First-principles data

FePtPaO6 (P-31c) / r2SCAN+U / Fe 3d electron count per atom (filled states) 5.6 / VBM-referenced center of mass of the occupied Fe 3d partial DOS -6.18 eV / Pt 5d electron count per atom (filled states) 7.6 / VBM-referenced center of mass of the occupied Pt 5d partial DOS -3.96 eV / Pa 6d electron count per atom (filled states) 1.5 / VBM-referenced center of mass of the occupied Pa 6d partial DOS -4.08 eV
Ba4Cu3O6Se (Im-3m) / r2SCAN / Se 4p electron count per atom (filled states) 5.3 / occupied Se 4p band center relative to the Fermi level -2.11 eV
AlNi12V3 (P4/mmm) / r2SCAN / V 3d electron count per atom (filled states) 3.9 / occupied V 3d band center relative to the Fermi level -2.91 eV / Ni 3d electron count per atom (filled states) 8.8 / occupied Ni 3d band center relative to the Fermi level -2.46 eV / Al 3p electron count per atom (filled states) 2.5 / occupied Al 3p band center relative to the Fermi level -4.52 eV
NiLa6Te2 (P-62m) / r2SCAN+rVV10 / La 5d electron count per atom (filled states) 2.3 / occupied La 5d band center relative to the Fermi level -1.60 eV / La 4f electron count per atom (filled states) 0.1 / occupied La 4f band center relative to the Fermi level -1.31 eV / Ni 3d electron count per atom (filled states) 8.8 / occupied Ni 3d band center relative to the Fermi level -2.01 eV
SnCuMg14 (P-6m2) / r2SCAN / Cu 3d electron count per atom (filled states) 9.9 / occupied Cu 3d band center relative to the Fermi level -2.84 eV / Sn 5s electron count per atom (filled states) 1.9 / occupied Sn 5s band center relative to the Fermi level -7.57 eV / Sn 5p electron count per atom (filled states) 4.2 / occupied Sn 5p band center relative to the Fermi level -3.03 eV
In3La2Ba (P4/mmm) / r2SCAN / Ba 5p electron count per atom (filled states) 5.9 / occupied Ba 5p band center relative to the Fermi level -14.14 eV / La 5d electron count per atom (filled states) 2.2 / occupied La 5d band center relative to the Fermi level -1.83 eV / La 4f electron count per atom (filled states) 0.1 / occupied La 4f band center relative to the Fermi level -0.95 eV
Ag2ScInSe4 (I-4) / r2SCAN+rVV10 / Ag 4d electron count per atom (filled states) 9.8 / VBM-referenced center of mass of the occupied Ag 4d partial DOS -2.84 eV / Sc 3d electron count per atom (filled states) 1.6 / In 5s electron count per atom (filled states) 1.0 / VBM-referenced center of mass of the occupied In 5s partial DOS -6.15 eV / In 5p electron count per atom (filled states) 1.6
C18H16FNO (P21) / r2SCAN+rVV10 / N 2p electron count per atom (filled states) 3.2 / VBM-referenced center of mass of the occupied N 2p partial DOS -4.29 eV / F 2p electron count per atom (filled states) 5.2 / VBM-referenced center of mass of the occupied F 2p partial DOS -5.96 eV
Cu2Zr2Sc (P4/mbm) / r2SCAN / Sc 3d electron count per atom (filled states) 1.7 / occupied Sc 3d band center relative to the Fermi level -1.31 eV / Zr 4d electron count per atom (filled states) 3.3 / occupied Zr 4d band center relative to the Fermi level -1.74 eV / Cu 3d electron count per atom (filled states) 9.6 / occupied Cu 3d band center relative to the Fermi level -3.69 eV
ScCa2SbO6 (C2/m) / r2SCAN / Sc 3d electron count per atom (filled states) 1.2 / VBM-referenced center of mass of the occupied Sc 3d partial DOS -2.46 eV / Sb 5s electron count per atom (filled states) 0.6 / VBM-referenced center of mass of the occupied Sb 5s partial DOS -7.31 eV / Sb 5p electron count per atom (filled states) 1.1 / VBM-referenced center of mass of the occupied Sb 5p partial DOS -4.18 eV
C6H8CuN10O2 (P2_1/c) / r2SCAN+rVV10 / N 2p electron count per atom (filled states) 3.4 / VBM-referenced center of mass of the occupied N 2p partial DOS -5.04 eV / H 1s electron count per atom (filled states) 0.6 / VBM-referenced center of mass of the occupied H 1s partial DOS -6.02 eV
BaGeV2O8 (P-3) / r2SCAN / Ba 5p electron count per atom (filled states) 6.0 / VBM-referenced center of mass of the occupied Ba 5p partial DOS -10.09 eV / Ge 4s electron count per atom (filled states) 0.5 / VBM-referenced center of mass of the occupied Ge 4s partial DOS -7.38 eV / Ge 4p electron count per atom (filled states) 0.8 / VBM-referenced center of mass of the occupied Ge 4p partial DOS -4.68 eV
La8GeBi3Te4 (R-3m) / r2SCAN+rVV10 / La 5d electron count per atom (filled states) 2.0 / La 4f electron count per atom (filled states) 0.2 / occupied La 4f band center relative to the Fermi level -1.92 eV / Ge 4s electron count per atom (filled states) 1.4 / occupied Ge 4s band center relative to the Fermi level -7.73 eV / Ge 4p electron count per atom (filled states) 3.1
NbAcBa2O6 (R-3) / r2SCAN / Nb 4d electron count per atom (filled states) 2.6 / VBM-referenced center of mass of the occupied Nb 4d partial DOS -2.99 eV / O 2p electron count per atom (filled states) 5.0 / VBM-referenced center of mass of the occupied O 2p partial DOS -1.49 eV
PaRb2Si3O9 (P6_3/m) / r2SCAN / Si 3p electron count per atom (filled states) 0.9 / VBM-referenced center of mass of the occupied Si 3p partial DOS -8.10 eV / O 2p electron count per atom (filled states) 5.0 / VBM-referenced center of mass of the occupied O 2p partial DOS -6.34 eV
LaRh2GeBi (P4/nmm) / r2SCAN / La 5d electron count per atom (filled states) 2.1 / occupied La 5d band center relative to the Fermi level -2.37 eV / La 4f electron count per atom (filled states) 0.2 / occupied La 4f band center relative to the Fermi level -1.76 eV / Rh 4d electron count per atom (filled states) 8.4 / occupied Rh 4d band center relative to the Fermi level -2.51 eV